Task: estimate the OFR2 result for TiZrCN [R3m].
Answer: calculated band gap 0.00 eV

Task: estimate the MACE-MPA-0 (machine-learned potential) result for Zn2CuMgSe4 [I-42m, #121].
Answer: volume 24.3 Å³ per atom

Task: estimate the r2SCAN meta-GGA result for GaNaFr2F6 [Fm-3m, #225] (in the Fr2NaInF6 lattice) (remark: without LO-TO splitting).
Answer: highest zone-center phonon 472 cm⁻¹

Task: estimate the r2SCAN meta-GGA result for Hf2BiNaO6 [R3, #146] (uniaxial strain ∥ [11-20]: +2%).
Answer: energy relative to the unstrained cell 3.196 meV/atom and uniaxial stress, positive in tension 3.841 GPa

Q: What does MACE-MPA-0 (machine-learned potential) give for MnZnSn2O6 [R3]?
A: The shear modulus (Hill average) is 41.53 GPa, the Young's modulus (Hill average) is 113.8 GPa, the elastic constant C11 is 264.7 GPa, the elastic constant C12 is 138.9 GPa, the elastic constant C13 is 88.66 GPa and the elastic constant C33 is 186.1 GPa.

Task: estimate the HISS result for ZrHf3B2S2 [P3m1, #156].
Answer: density of states within about 0.2 eV of the Fermi level 0.290 states/eV per atom

Q: What does DFT (PBEsol) give for PtLa2Ge [Amm2, #38]?
A: The volume is 25.3 Å³ per atom.

Task: estimate the HSE06 hybrid DFT result for MgCd2SeTe2 [P3m1].
Answer: volume 32.4 Å³ per atom

Task: estimate the r2SCAN+rVV10 result for Cu2Ta [Fmmm, #69].
Answer: volume 13.5 Å³ per atom

Q: What does HSE06 hybrid DFT give for LuCsS2 [R-3m, #166]?
A: The calculated band gap is 3.05 eV.

Q: What does r2SCAN meta-GGA give for AlGaAsSb [P3m1, #156] (8 GPa)?
A: The mean lattice thermal conductivity at 300 K is 28.41 W/(m K), the lattice thermal conductivity across the c axis at 300 K is 31.37 W/(m K), the lattice thermal conductivity along the c axis at 300 K is 22.47 W/(m K) and the mean lattice thermal conductivity at 300 K with a single isotope of each element is 28.95 W/(m K).

Q: What does r2SCAN meta-GGA give for Sn2AsI [R-3m, #166] (remark: without LO-TO splitting)?
A: The highest zone-center phonon is 138 cm⁻¹.